First-principles data

At the optB88-vdW//rev-vdW-DF2 level, SiBrI₂* dissociation to SiI₂* and Br* on C54-phase TiSi₂(131) with mixed Si/Ti termination (indexed with a < b < c) (remark: not checked against measurements) shows a reaction energy (each species adsorbed separately) of -0.47 eV.
At the r²SCAN+rVV10 level, the etch step (*CH2)(*O)2SiF + HF(g) + NH3(g) → (*CH2)(*O)SiF2 + *OH + NH3(g) (HF breaking the Si-O back bond, with NH3 as the proton's relay; CH2 in place of one of the site's O neighbours) on α-cristobalite SiO2(101) with 4.9 single silanols per nm² (1.63 nm² cell) (remark: not checked against measurements) shows a reaction energy (from the separated reactants to the separated products) of 0.13 eV, a reaction energy (from the separated reactants to the separated products, at the best site found) of -0.43 eV and a reaction energy (from the separated reactants to the adsorbed products, before desorption) of -0.52 eV.
At the optB88-vdW//r²SCAN+rVV10 level, the reaction AlMe2(OiPr) → C5H12AlO* + H* (by C-H scission; AlMe2(OiPr) = isopropoxodimethylaluminium) on clean Ru(0001) surface (1.01 nm² surface unit cell) (remark: not checked against measurements) shows a reaction energy (from the separated reactants to the adsorbed products) of -2.81 eV.
At the r²SCAN+rVV10 level, the reaction CH3* + H* → CH4(g) (recombinative desorption) at the two atoms of the upper terrace's last dimer (Ge-CH3 and Ge-H) on rebonded SB step model of otherwise clean Si(001)-(2 × 1) (surface cell area 4.73 nm²) (remark: not checked against measurements; a structure isn't fully relaxed; other bonds change too; the steps were kept buckled, though a level form with spins is lower in some methods; the surface rearranged as it relaxed) shows a reaction energy (to the separated products) of 0.92 eV, a reaction energy (to the adsorbed products, before desorption) of 0.77 eV and a desorption energy of the gaseous product of 0.15 eV.
At the HSE06-D3(BJ)//r²SCAN+rVV10 level, the etch step (*Si)2(*SiBr)SiBr → (*Si)2SiBr2 + *Si (Br moving from its neighbour; once the site has reacted with 1 Br2) on clean p(2×2)-reconstructed Si(100) surface with buckled dimers (surface unit cell of 1.18 nm²) (remark: not checked against measurements; other bonds change too; the product isn't quite the equation's) shows a reaction energy of 0.43 eV.
According to rev-vdW-DF2, scission of chemisorbed SiH₃Cl into adsorbed SiH₂Cl and adsorbed H on CsCl-type RuSi(110) with Ru/Si termination (remark: not checked against measurements) has a reaction energy (each species adsorbed separately) of -0.01 eV.
At the optB88-vdW//rev-vdW-DF2 level, RhCl(PF₃)* → Rh(PF₃)* + Cl* on Rh(111) (remark: this method puts whole depositions too far uphill) shows a reaction energy (each species adsorbed separately) of 0.30 eV.
At the optB88-vdW//rev-vdW-DF2 level, the reaction AlH2(acac)* → AlH2* + acac* on Mo(110) (acac: acetylacetonate) (remark: this method puts whole depositions too far uphill) shows a reaction energy (each species adsorbed separately) of 0.17 eV.
According to r²SCAN+rVV10//rev-vdW-DF2, the adsorbed-state conversion of Ti(NH₂)F₂ into Ti(HF)(NH)F on (100)-oriented TiN with nitrogen/titanium surface termination (remark: this method puts whole depositions too far uphill) has a reaction energy (each species adsorbed separately) of 2.33 eV.
According to r²SCAN+rVV10//rev-vdW-DF2, CH₂CH(O)CH₂NC_ad → CH₂CHCH₂NC_ad + O_ad on δ-Ni₂Si (100) (Ni-terminated, axes b < a < c) (remark: not checked against measurements) has a reaction energy (each species adsorbed separately) of -0.82 eV.
At the rev-vdW-DF2//r²SCAN+rVV10 level, the etch step *Ir + *OH + HCl(g) → *Ir-Cl + H2O(g) (HCl turning OH into H2O; once the site has reacted with 1 HCl) on Ir(111), with a quarter layer of O in fcc hollows (2×2) (surface unit cell of 1.02 nm²) (remark: not checked against measurements) shows a reaction energy (from the separated reactants to the separated products) of -0.86 eV, a reaction energy (from the separated reactants to the separated products, at the best site found) of -1.00 eV and a reaction energy (from the separated reactants to the adsorbed products, before desorption) of -1.77 eV.
According to PBE0-D3(BJ) on r²SCAN+rVV10 geometries, the reaction Si-C + HCl → Si-Cl + H-C of one molecule with one Si-C bond in hydrogenated amorphous SiCN with 39 atomic percent hydrogen (simulated as Si₃₆N₂₂C₂₈H₅₄) (local environment of one typical 1.85 Å bond: 1 H, 1 N and 2 C around the attacked Si, 1 H and 3 Si around the departing C, with angles of 106°, 110° and 116° to the bond at the latter) (remark: the same calculation in r2SCAN+rVV10 missed its lab check on reaction energies; the glass is a bond-switching model) has a reaction energy (from the free gas and the empty glass, negative if favourable) of 0.81 eV.
At the optB88-vdW//rev-vdW-DF2 level, the reaction ScHCp2* → ScCp2* + H* on Al/Sc-terminated Al3Sc(111) (remark: this method puts whole depositions too far uphill) shows a reaction energy (each species adsorbed separately) of -0.03 eV.
At the optB88-vdW//r²SCAN+rVV10 level, the reaction Ru(tmm)(CO)3 → Ru(tmm)(CO)2* + CO (Ru(tmm)(CO)3 = tricarbonyl(trimethylenemethane)ruthenium) on a-Al₂O₃ with a surface OH coverage of 7.2 per nm² (1.11 nm² surface unit cell) (remark: not checked against measurements; one patch of a glass that a learned potential made; the slab has a lower form) shows a reaction energy (from the separated reactants to the adsorbed products) of 0.09 eV, a reaction energy (from the separated reactants to the separated products) of 0.46 eV and a desorption energy of the gaseous product of 0.37 eV.
At the r²SCAN+rVV10//rev-vdW-DF2 level, the reaction Al(CH3)2Cl* → Al(CH3)2* + Cl* on Al/Ir-terminated IrAl(110) (remark: this method puts whole depositions too far uphill) shows a reaction energy (each species adsorbed separately) of 0.23 eV.
According to RPBE//rev-vdW-DF2, the reaction Rh(Me-amd)(CO)* → Rh(Me-amd)* + CO* on Al/Rh-terminated RhAl(110) (Me-amd: N,N'-dimethylacetamidinate) (remark: this method puts whole depositions too far uphill) has a reaction energy (each species adsorbed separately) of 0.46 eV.